DFT results

Within r²SCAN, Sb2(SO4)3 in P21/c is found to have a mean Bader basin volume V_Bader of Sb of 17.1 Å^3, a mean Bader basin volume V_Bader of S of 3.5 Å^3 and a mean Bader basin volume V_Bader of O of 15.1 Å^3.
monoclinic BaO4Rb2Zn2 in C2/m was studied in r²SCAN, where its mean Bader basin volume V_Bader of Rb equals 27.1 Å^3, its mean Bader basin volume V_Bader of Ba equals 23.6 Å^3, its mean Bader basin volume V_Bader of Zn equals 13.3 Å^3 and its mean Bader basin volume V_Bader of O equals 16.8 Å^3.